According to DFT-PBEsol, Al₄V₂Sc(001) surface [I4/mmm] has an electron work function of 4.21 eV.
According to r2SCAN+rVV10, the (131) surface of PtTh3Te2 [C2/m] has an electron work function of 3.16 eV.
At the r2SCAN+rVV10 level, Pt₅Mn₂Ge(041) surface [Pbam] shows an electron work function of 5.06 eV.
At the DFT-r2SCAN level, D03 AlFe₃(331) surface shows an electron work function of 4.33 eV.
According to r2SCAN+rVV10, SnNi₂Y₂(013) surface [Immm] (NM calculation) has an electron work function of 3.65 eV.
According to DFT-r2SCAN, W₂B(001) surface [I4/mcm] has an electron work function of 5.02 eV.
At the r2SCAN+rVV10 level, Hf₂Si(111) surface [I4/mcm] shows an electron work function of 3.90 eV.
According to DFT-r2SCAN, BiSc₂Te(011) surface [Pbcm] has an electron work function of 3.55 eV.
At the DFT-r2SCAN level, InNb₅C₂(010) surface [Immm] shows an electron work function of 3.55 eV.
According to r2SCAN+rVV10, Al₂La₂Ge₃(100) surface [C2/m] has an electron work function of 2.60 eV.
According to DFT-r2SCAN, the (310) surface of TiTc [Pm-3m] has an electron work function of 3.72 eV.
According to DFT-r2SCAN, SnSc₂O(210) surface [Pnma] has an electron work function of 3.70 eV.
According to DFT-r2SCAN, In₅Pd₂Sc₄(401) surface [Pbam] has an electron work function of 3.77 eV.
At the DFT-r2SCAN level, the (101) surface of Ti2Si [I4/mcm] shows an electron work function of 3.57 eV.
According to DFT-r2SCAN, Ga₂Mg₄Nd(100) surface [P4₂/mnm] has an electron work function of 3.90 eV.
According to DFT-r2SCAN, ZnRh₄Si₂(201) surface [C2/m] has an electron work function of 4.62 eV.